Calculated properties

Crystal	Symmetry	Case	Theory	Remark	Result
two-atom system of uncharged He and Mo in free space	-	lowest electronic state found, relative to the separated-atom limit	scalar-relativistic CCSD(T)	not checked against measurements	V(r = 0.7 Å) 73.20 eV; V(r = 0.8 Å) 46.23 eV; V(r = 0.9 Å) 30.15 eV; V(r = 1 Å) 19.84 eV; V(r = 1.1 Å) 12.96 eV; V(r = 1.2 Å) 8.530 eV
clean (0001) surface of ruthenium	-	C atom (bonded to 2 H, C and S) of intact adsorbed EtSH, 0.99 nm⁻² coverage	r2SCAN on r2SCAN+rVV10 geometries	at best metastable, as a reacted form is lower	Q_Bader of C (ground state) -0.11 e; Bader charge on C in the core-hole state, including the charge of the hole -1.08 e; Bader electrons gained by the adsorbate upon core-hole creation (overestimates the charge transfer) 0.68
the gas-phase dissociative ionization e⁻ + RuBr(CO)3 → RuBr(CO)2⁺ + CO + 2 e⁻	-	-	ωB97M-V//ωB97X-D3(BJ)	not checked against measurements	thermochemical threshold at 0 K 9.80 eV
cyclo-CCCH(O)CHCHCH adsorption structure on Mo(321)	-	-	RPBE//rev-vdW-DF2	the same calculation in rev-vdW-DF2 missed its lab check	E_form (ref. H2O(g), CH4(g), H2(g)) 6.79 eV
tetragonal LuZn12	I4/mmm	r2SCAN-optimized geometry	LAK + Boltzmann transport with a constant mean free path	not checked against measurements	relative resistivity change in a transverse magnetic field (orbital effect, averaged over three axes, B times mean free path of 100 T nm) 3.0 %; relative resistivity change in a transverse magnetic field (orbital effect, averaged over three axes, B times mean free path of 1000 T nm) 74 %; ordinary (orbital) longitudinal magnetoresistance averaged over three axes at a field–mean-free-path product of 100 T nm 1.9 %; ordinary (orbital) longitudinal magnetoresistance averaged over three axes at a field–mean-free-path product of 1000 T nm 31 %
hydroxyl-terminated α-Al2O3(0001), 15.3 bridging OH per nm²	-	reaction O-H* + O-AlMeCl* → (O)2AlCl* + CH4 (later ligand exchange; following O-H* + AlMe2Cl → O-AlMeCl* + CH4; the grafted Al is bonded to one O and two OH of the surface), slab model with a 1.37 nm² lateral cell	ωB97M-V//r2SCAN+rVV10	r2SCAN+rVV10 missed its lab check on barriers	activation energy 0.70 eV; ΔE‡_rev (adsorbed products) 2.18 eV
H-covered CoAl(110) surface with Al/Co termination (atomic H adlayer)	-	slab area 0.91 × 10⁻¹⁴ cm² per cell	rev-vdW-DF2	-	Φ(θ = 23.0 nm⁻²) 4.86 eV; average Bader charge per adsorbate at a coverage of 23.0 nm⁻² -0.39 e
AlN(10-10), with one NH2 on each top Al and one H on each top N, after adsorbing 4.3 HF per nm²	-	reaction HF(g) → HF(surface, split or whole), periodic surface cell, 0.93 nm² in area	HSE06//r2SCAN+rVV10	not checked against measurements	ΔE_r averaged over coverage from 0 to this value -1.54 eV; mean reaction energy between 2.2 nm⁻² and this coverage -1.40 eV
gas-phase dissociative electron attachment e⁻ + MoO(NMe2) → Mo(NMe2)⁻ + O	-	-	r2SCAN-D4//ωB97X-D3(BJ)	not checked against measurements	thermochemical threshold at 0 K 6.38 eV
antipolar orthorhombic Pbca Hf0.5Zr0.5O2 with a lanthanum cation fraction of 6.25% and a compensating oxygen-vacancy concentration of 1.56% of O sites	-	-2% biaxial strain relative to the polar phase's (111) plane, lowest-energy orientation for this phase, one Hf15Zr15La2O63 SQS cell	r2SCAN+rVV10	not checked against measurements	minimum pseudocubic lattice parameter 5.003 Å; intermediate pseudocubic lattice parameter 5.067 Å; pseudocubic long-axis length 5.234 Å
an isolated pair of neutral B and Zn atoms	-	lowest electronic state found, head-on collision, by centre-of-mass energy	scalar-relativistic CCSD(T)	not checked against measurements	r_min(E = 1000 eV) 0.3271 Å; r_min(E = 3000 eV) 0.2006 Å
free-standing (001) slab of polar orthorhombic (Pca21) Hf0.5Zr0.5O2 with 6 cation layers	-	polar axis c, Hf and Zr in alternate planes, with 2 × (O added as a peroxide) on each face per 26 Å² cell, faces named by its polarization as cut	PBEsol on r2SCAN+rVV10 geometries	not checked against measurements	polymorph energy of the bulk from which the slab was cut, measured from the monoclinic (P21/c) bulk 55.8 meV per cation
bare (110) face of RuAl	-	surface Ru atom (bonded to 6 Al and 4 Ru, and to 2 C of the adsorbate; 0.2 Å above the adsorbate-free surface's top heavy atom; one of 2 alike) beside intact adsorbed aniline, 1.00 nm⁻² coverage	r2SCAN ΔSCF on r2SCAN+rVV10 geometries	its lab check passed, but had no case like this	Ru 3d5/2 CLS relative to the substrate component 0.21 eV; Ru 3d5/2 BE shift from the substrate line (initial-state part only) 0.21 eV; core-hole screening contribution to the Ru 3d5/2 BE shift relative to the substrate signal 0.00 eV
non-defect Si–Si bond near the interface of Si(001) covered by SiO2	-	0.2 Å into the amorphous SiO2 from interface 2, total charge 0, reaction: Si-Si + H2 → Si-H + H-Si	r2SCAN + harmonic transition-state theory	one path at one site in one model; a route with other bond changes is lower; only H's modes are counted; no tunnelling; not checked against measurements	forward kinetic isotope effect, k_H/k_D, at 125 °C 2.1; forward kinetic isotope effect, k_H/k_D, at 400 °C 2.0; KIE (k_H/k_D) of the reverse reaction at 125 °C 2.7; KIE (k_H/k_D) of the reverse reaction at 400 °C 1.9
amorphous phase of In-Ga-Zn-O with 3:1:2 cation stoichiometry	-	In atom (bonded to 5 O; 2.92 Å from the defect) at an O vacancy (charge 0; the missing O was bonded to 3 In and 1 Zn; nearest metals Zn at 1.6 Å, In at 1.9 Å, In at 2.5 Å, In at 2.9 Å and In at 3.1 Å)	LAK on r2SCAN geometries	such values missed their lab check, which had only other elements; a learned potential made the glass; it may ionize in a larger cell	¹¹⁵In C_Q 277 MHz
antipolar Pbca Hf0.5Zr0.5O2 co-doped with 6.25% La and 6.25% Al on the cation sublattice and charge-compensated by 3.12% vacancies on the O sublattice	-	fully relaxed, single Hf14Zr14La2Al2O62 SQS	PBEsol	not checked against measurements; the polar phase is strongly distorted	total energy difference with respect to the polar Pca2_1 polymorph -4.4 meV per formula unit
MeOH adsorbed on amorphous HfO2 with 6.7 OH per nm²	-	undissociated, 0.84 molecules/nm²	r2SCAN+rVV10	one small patch, and a learned potential made the glass	energy cost of deforming the surface to its adsorbed geometry 0.55 eV; adsorbate distortion energy 0.05 eV; interaction energy of the deformed adsorbate and surface -1.74 eV; dispersion component of the adsorption energy from the nonlocal correlation functional -0.26 eV; zero-point energy change upon adsorption (ΔZPE) 0.08 eV; harmonic wavenumber of the highest-frequency adsorbate mode 3108 cm⁻¹
amorphous InGaZnO4	-	In atom (with a share of the trapped electrons; neighbours O at 2.15, 2.18, 2.25 and 2.29 Å; nearest metal In at 2.82 Å; 4.57 Å from the defect) at interstitial H (charge -1; as a hydroxyl; nearest metals In at 2.5 Å, In at 2.5 Å, In at 2.6 Å, Zn at 2.9 Å and Ga at 3.1 Å)	LAK ΔSCF on r2SCAN geometries	not checked against measurements; a learned potential made the glass; metals trap two of the electrons, and in HSE06 such forms are almost never as stable as charge +1; includes a lasting rearrangement of the glass; without the cell's charged background, about 0.2 eV higher per unit of positive charge	E_B(In 3d) − ⟨E_B(In 3d, defect-free film)⟩ -0.26 eV
β-Si3N4(0001) with 6.0 NH2 and 6.0 NH per nm²	-	band of the symmetric N-H stretch of weakly hydrogen-bonded NH2 bonded to Si (4 modes per cell) at the reacting site before the step N-H* + SiMe3(NMe2) → N-SiMe2(NMe2)* + CH4, 1.5 nm² cell	r2SCAN+rVV10	not checked against measurements	IR intensity per cell with the field normal to the surface 0.0 km/mol
SiHCl2 adsorbate on a C54-type TiSi2(111) slab with Si termination and 4.4 preadsorbed CH3CH(CH3)O per nm²	-	slab area 1.36 × 10⁻¹⁴ cm² per cell	rev-vdW-DF2	the surface itself rearranges; the layer rearranges into a higher form than its reference, and a lower one may exist; an adsorbed state may be short-lived; the layer has a lower arrangement that the search missed; the search may have missed a lower arrangement of the layer	nearest-neighbour Cl_ads–Ti_surf distance 2.77 Å; minimum Si(ads)-Si(surf) bond distance 2.34 Å; Cl-Si bond length of the adsorbed species 2.13 Å; Si-H bond length of the adsorbed species 1.48 Å
Ag cluster (n = 2) deposited on α-cristobalite SiO2(101) with 4.9 Q³ (single) silanols per nm²	-	most stable configuration found, no reaction with the surface	PBEsol	the same calculation in r2SCAN+rVV10 missed its lab check; the flat form isn't level	cluster binding energy per atom vs. separated adatoms on the surface (positive = bound) 1.13 eV; energy cost of splitting off one atom as an isolated adatom 2.26 eV; energy per atom above the bulk-metal reference 1.73 eV; mean adsorption energy per atom relative to free atoms (positive = exothermic) 1.36 eV
antipolar orthorhombic Pbca Hf0.5Zr0.5O2 with a calcium cation fraction of 3.12% and a compensating oxygen-vacancy concentration of 1.56% of O sites	-	+2% biaxial strain relative to the polar phase's (111) plane, lowest-energy orientation for this phase, one Zr16Hf15CaO63 SQS cell	LDA	not checked against measurements	calculated energy gap (counting any defect levels) 3.7 eV
gaseous Nb(NtBu)F	-	name: (tert-butylimido)fluoroniobium	binary-encounter-Bethe (BEB) theory on Hartree-Fock orbitals with an ωB97M-V threshold	not checked against measurements; Hartree-Fock's electronic state may differ from DFT's	total cross section for ionization by electron impact at 8 eV 0.187 Å²; total cross section for ionization by electron impact at 10 eV 0.633 Å²; total cross section for ionization by electron impact at 12 eV 1.36 Å²; total cross section for ionization by electron impact at 15 eV 2.88 Å²; total cross section for ionization by electron impact at 20 eV 6.60 Å²; total cross section for ionization by electron impact at 30 eV 12.1 Å²
Si	-	interstitial germanium atom (Ge_i), spin state with total moment 0 μB for defect charge +2 and 1 μB for defect charge +1	HSE06	one charge is never the lowest (negative U); such values missed their lab check	relaxation energy in charge state +2, from the equilibrium geometry of charge state +1 0.23 eV; dimensionless Huang–Rhys coupling constant S for the defect relaxing in charge state +2 from its charge +1 geometry 17; accepting-mode phonon energy ħΩ for charge state +2, along the +2/+1 configuration coordinate 14 meV; accepting-mode phonon energy ħΩ for charge state +1, along the +2/+1 configuration coordinate 11 meV; 0 K emission peak width (FWHM) for capture of a VBM hole by the +1 charge state 0.15 eV
gas-phase reaction HfI4 + cyclo[CH2SiH2CH2SiH2] → Hf(CH2SiH2CH2SiH2I)I3	-	second reactant: a molecular model of a carbosilane ring of two Si; surface modeled: a low-k organosilicate	ωB97M-V//ωB97X-D3(BJ)	not checked against measurements; the new group bends back onto the metal, which a surface may not allow; the bond is only partly broken in the product	H(products) − H(reactants) at 298 K -20.1 kJ mol⁻¹; ΔG of reaction at 100 °C and 1 bar 39.5 kJ mol⁻¹; ΔG of reaction at 200 °C and 1 bar 56.2 kJ mol⁻¹; ΔG of reaction at 300 °C and 1 bar 72.7 kJ mol⁻¹; ΔG of reaction at 400 °C and 1 bar 89.1 kJ mol⁻¹
dissociative electron attachment to gas-phase SnBr3I yielding SnBr3⁻ + I	-	-	PBE0-D3(BJ)//ωB97X-D3(BJ)	not checked against measurements	thermochemical threshold at 0 K -1.58 eV
interstitial H near the interface of SiO2 on Si0.75Ge0.25(001) strained to Si	-	8.3 Å into the Si0.75Ge0.25 from interface 1, bonded to 1 Ge + 1 Si at charge +1, bonded to 1 Si at charge -1	HSE06	one site in one model	net spin magnetic moment in charge state -1 0.00 μ_B; minimum bond length at the H atom (H–Si bond), charge state -1 1.657 Å; q_IAO(H), charge state -1 -0.22 e
amorphous phase of In-Ga-Zn-O with 3:2:1 cation stoichiometry	-	In atom (bonded to 5 O; 2.85 Å from the defect) at an O vacancy holding one H (charge -1; as H on metal; the missing O was bonded to 3 In and 1 Ga; nearest metals Ga at 2.0 Å, In at 2.3 Å, In at 2.3 Å, In at 2.8 Å and Zn at 3.5 Å)	HSE06 on r2SCAN geometries	such values missed their lab check, which had only other elements; a learned potential made the glass; it may ionize in a larger cell; metals trap two of the electrons, and in HSE06 such forms are almost never as stable as charge +1; includes a lasting rearrangement of the glass	¹¹⁵In C_Q 247 MHz
amorphous phase of In-Ga-Zn-O with 2:1:3 cation stoichiometry	-	Zn atom (bonded to 4 O; 3.88 Å from the defect) at an O vacancy holding one H (charge +1; as H on metal; the missing O was bonded to 1 In, 1 Ga and 2 Zn; nearest metals Ga at 1.8 Å, Zn at 2.0 Å, Zn at 2.4 Å, In at 2.6 Å and Zn at 3.5 Å)	r2SCAN	such values missed their lab check; a learned potential made the glass	⁶⁷Zn quadrupole coupling C_Q (eQV_zz/h) 29.6 MHz; EFG asymmetry parameter η 0.47
orthorhombic Al6Re	Cmcm	V_Al–V_Re complex	r2SCAN	this method missed its lab check on diffusion in compounds; may depend on the cell's size; uses lower magnetic states in which it wasn't relaxed	effective defect formation energy in the stoichiometric compound at 300 °C 1.92 eV
two-atom system of uncharged Cr and Tl in free space	-	lowest-energy spin-unrestricted solution found	scalar-relativistic LDA	unlike r2SCAN's	twice the total spin projection (2S_z) at 1.1 Å 1; twice the total spin projection (2S_z) at 1.2 Å 3; twice the total spin projection (2S_z) at 1.3 Å 3; twice the total spin projection (2S_z) at 1.6 Å 3
[In(C2H4N4)(H2O)5]³⁺(aq)	-	octahedral, singlet, ligand bound by 1 ring N, protonated at ring N; ligand, in any protonation state: 3-amino-1,2,4-triazole	B3LYP-D4/C-PCM with no outer waters	-	internuclear distance between the most positively charged H and the O bonded to it 0.974 Å; ZPVE 530.5 kJ mol⁻¹; coordination number of In 6